Simulation summary

Within hybrid DFT (HSE06), gold replacing aluminum (AuAl) in Al<sub>2</sub>O<sub>3</sub> glass (⟨…⟩ over sites) (remark: this method failed its lab check; a learned potential made the glass) is found to have an effective correlation energy U for charge state -1 of 0.48 eV.